Calculated properties

| compound | symmetry | case | theory | remark | result | observed |
|---|---|---|---|---|---|---|
| tetragonal magnesium cadmium zinc oxide Mg2CdZnO4 (110) | P4mm | d_slab = 11.0 Å | DFT (PBE) | - | calculated minimum vertical band gap 1.893 eV | - |
| monoclinic Ga8Se7S | Cm | two-dimensional (2D) nanosheet, thickness 1 layer | HSE06@PBE | doubtful | valence band maximum below the vacuum level 6.3 eV | - |
| Y3Sc2InN6 | P2/m | - | DFT (PBEsol) | - | a 5.745 Å; b lattice parameter 3.333 Å; c-axis length 8.151 Å | - |
| monoclinic SnNbSeS3 | Pm | two-dimensional (2D) nanosheet, 2-layer | PBE+D3(BJ) | - | energy of cleavage 0.4 J m-2 | - |
| hexagonal close-packed Al (10-10) | - | d_slab = 12.3 Å | r2SCAN meta-GGA | doubtful: it includes the strain energy of another functional's geometry | surface energy γ 0.9 J m-2 | Al (Fm-3m): mean surface energy 0.98 J/m² (solid-vapor surface) |
| rhombohedral Si2CGe (11-20) | R3m | d_slab = 8.8 Å | PW91 | - | WF 4.6 eV | - |
| monoclinic NiPtGeSi | P2_1/m | - | DFT (PBEsol) | - | enthalpy of formation -0.6 eV atom⁻¹ | - |
| NaI | Fm-3m | (110) surface, 4.5 Å film | PBE+D3(BJ) | doubtful: it includes the strain energy of another functional's geometry | surface energy γ 0.3 J m-2 | - |
| cubic Sn2K2O3 | - | Bi-on-Sn substitution, substituted fraction x = 1/8 | LAK | doubtful | net spin magnetic moment per cell 0.926 μB; largest local spin magnetic moment μ_spin 0.278 μB | - |
| monoclinic ZrHfSe2Te2 | Pm | - | DFT (PBE) | - | DOS within ~0.2 eV of EF 0.203 states/eV per atom | - |
| rhombohedral cadmium magnesium oxide CdMgO2 (10-10) | R-3m | d_slab = 5.4 Å | r2SCAN meta-GGA | - | calculated bandgap 0.7 eV | - |
| monoclinic lead cadmium tin telluride PbCdSnTe3 | Cm | - | DFT (PBEsol) | - | enthalpy of formation -0.3 eV atom⁻¹ | - |
| α-PbO2-type SnO2 (001) | Pbcn | d_slab = 7.9 Å | DFT (PBEsol) | - | electron affinity χ 6.6 eV | SnO2 (P42/mnm): electron affinity 4.8 eV |
| monoclinic platinum palladium silicide PtPdSi (010) | C2/m | d_slab = 3.9 Å | MACE-MPA-0 (machine-learned potential) | doubtful | surface energy γ 1.3 J m-2 | - |
| zinc-blende SiGe (110) | F-43m | hydrogen-terminated film, 15.9 Å thick | DFT (PBE) | - | valence band maximum below the vacuum level 4.5 eV | - |
| MgInAlO4 | Imma | neutral Al-on-In antisite, 28-atom cell, from the pure elements | r2SCAN meta-GGA | doubtful | formation energy E_f -4.1 eV | - |
| orthorhombic CoPtNiAl3 intermetallic | Amm2 | (010) surface, d_slab = 4.1 Å | DFT (PBEsol) | - | DOS within ~0.2 eV of EF 0.733 states/eV per atom; largest local spin magnetic moment μ_spin 0.000 μB | - |
| rhombohedral Al2In3P2As3 | R3m | - | SevenNet-l3i5+D3(BJ) (machine-learned potential) | - | elastic tensor component C44 25.92 GPa; polycrystalline Poisson's ratio ν (Hill average) 0.297; estimated Vickers hardness (empirical correlation) 4.499 GPa; longitudinal sound velocity vl (polycrystalline) 4.766 km s⁻¹; polycrystalline transverse sound velocity 2.563 km s⁻¹; Debye temperature derived from elastic moduli 291.0 K | - |
| tetragonal lithium silver oxide LiAgO | P-42m | neutral vacancy on the Li sublattice, 24 atoms per supercell | r2SCAN meta-GGA | doubtful: the moment doesn't fit the electron count, so bands are partly filled on this k-mesh | calculated largest gap near EF 1.068 eV; calculated energy gap between occupied and unoccupied states 0.000 eV | - |
| BiSbSeTe2 | - | two-dimensional (2D) nanosheet | DFT (PBE) | - | electron affinity χ 4.5 eV | - |
| lead oxide PbO | - | two-dimensional (2D) nanosheet | DFT (PBEsol) | - | valence band maximum below the vacuum level 4.8 eV | - |
| MgGeN2 | R-3m | neutral H interstitial, 28-atom cell, from the pure elements | DFT (PBE) | doubtful: it includes the strain energy of another functional's geometry | formation energy E_f 2.8 eV | - |
| post-perovskite PtCaO3 | - | neutral Ca-on-Pt antisite defect, 30-atom supercell, referenced to the pure elements | MACE-MPA-0 (machine-learned potential) | - | formation energy E_f -3.4 eV | - |
| Ga5P2N2As | Cm | - | DFT (PBE) | - | average distance between P and its 4 nearest neighbours 2.358 Å; average distance between N and its 4 nearest neighbours 2.054 Å | - |